* ordered Cd₀.₇₅Zn₀.₂₅S (R3m): PBEsol theoretical density 4.717 g/cm^3, average nearest-neighbor distance 2.446 Å, a-axis lattice constant 4.030 Å, lattice parameter c 39.85 Å, ⟨d⟩ from the Cd site to its 4 NNs 2.507 Å
* KRb3BrCl3F4 (Amm2): r2SCAN theoretical density 3.133 g/cm^3, average nearest-neighbor distance 2.442 Å, a-axis lattice constant 5.583 Å, unit cell dimension b 5.589 Å, lattice parameter c 18.95 Å, mean Cl NN distance 2.137 Å
* HfPdCu₄ intermetallic (F4̄3m): r2SCAN theoretical density 11.22 g/cm^3, average nearest-neighbor distance 2.548 Å, a-axis lattice constant 6.833 Å, ⟨d⟩ from the Pd site to its 16 NNs 2.864 Å
* Cu₆SnTeSe₄S₄ (Imm2): r2SCAN theoretical density 5.302 g/cm^3, average nearest-neighbor distance 2.341 Å, a-axis lattice constant 7.758 Å, unit cell dimension b 7.856 Å, lattice parameter c 11.01 Å, ⟨d⟩ from the Te site to its 10 NNs 2.764 Å
* ZnSnS₂ (zinc tin sulfide) (Pmc2₁): rVV10 theoretical density 3.971 g/cm^3, average nearest-neighbor distance 2.393 Å, a-axis lattice constant 3.950 Å, unit cell dimension b 4.424 Å, lattice parameter c 11.88 Å, ⟨d⟩ from the Zn site to its 3 NNs 2.303 Å
* Ag₃Sn intermetallic (P6₃/mmc): r2SCAN theoretical density 9.741 g/cm^3, average nearest-neighbor distance 2.952 Å, a-axis lattice constant 6.026 Å, lattice parameter c 4.795 Å, ⟨d⟩ from the Ag site to its 12 NNs 2.984 Å [experimental value: a = 2.98 Å (hcp); Ag3Sn (Cu3Ti type (oP8), Pmmn): density = 9.93 g/cm³]
* GeHgS₂ (P3̄m1): r2SCAN theoretical density 6.109 g/cm^3, average nearest-neighbor distance 2.660 Å, a-axis lattice constant 3.415 Å, lattice parameter c 9.079 Å, ⟨d⟩ from the Ge site to its 6 NNs 2.409 Å
* ordered Hg₀.₂₅Mg₀.₇₅O (P4̄m2): HSE06 theoretical density 5.346 g/cm^3, average nearest-neighbor distance 2.010 Å, a-axis lattice constant 3.317 Å, lattice parameter c 9.529 Å, ⟨d⟩ from the Hg site to its 4 NNs 2.246 Å
* Fr2MoOI5 (I4mm): HSE06 (remark: not the ground state) theoretical density 4.825 g/cm^3, average nearest-neighbor distance 2.865 Å, a-axis lattice constant 8.356 Å, lattice parameter c 11.76 Å, average I-site bond length (first coordination sphere) 2.828 Å
* W₂Mo₄Co₃Ru intermetallic (Amm2): r2SCAN theoretical density 12.09 g/cm^3, average nearest-neighbor distance 2.605 Å, a-axis lattice constant 4.443 Å, unit cell dimension b 4.444 Å, lattice parameter c 14.33 Å, average distance between Co and its 14 nearest neighbours 2.778 Å
* AgZn₂AlS₄ (silver zinc aluminum sulfide) (I4̄2m): r2SCAN theoretical density 4.012 g/cm^3, average nearest-neighbor distance 2.314 Å, a-axis lattice constant 5.538 Å, lattice parameter c 10.63 Å, ⟨d⟩ from the Zn site to its 4 NNs 2.349 Å
* YTiN₂ (yttrium titanium nitride) (R3̄m): r2SCAN theoretical density 5.834 g/cm^3, average nearest-neighbor distance 2.227 Å, a-axis lattice constant 3.196 Å, lattice parameter c 15.90 Å, ⟨d⟩ from the Ti site to its 6 NNs 2.177 Å
* Cs2K2SSe (R3m): r2SCAN theoretical density 2.966 g/cm^3, average nearest-neighbor distance 3.414 Å, average distance between Cs and its 4 nearest neighbours 3.459 Å, average distance between K and its 4 nearest neighbours 3.459 Å
* La₆Sb₂Se₃S (C2): r2SCAN theoretical density 6.154 g/cm^3, average nearest-neighbor distance 3.058 Å, a-axis lattice constant 7.652 Å, unit cell dimension b 13.16 Å, lattice parameter c 7.656 Å, lattice parameter β (conventional cell) 109.6 °
* SiN₂ (Pa3̄), +1.2% biaxial strain parallel to (001): r2SCAN theoretical density 4.175 g/cm^3, average nearest-neighbor distance 1.614 Å, shortest N nearest-neighbour distance 1.478 Å, largest N–ligand distance in the first coordination shell 1.478 Å, out-of-plane strain normal to (001) -0.427 %
* Co₂ZnSn intermetallic (Fm3̄m), +2.4% biaxial strain parallel to (110): r2SCAN theoretical density 9.214 g/cm^3, average nearest-neighbor distance 2.565 Å, shortest Co nearest-neighbour distance 2.559 Å, largest Co–ligand distance in the first coordination shell 2.652 Å, out-of-plane strain normal to (110) -1.698 %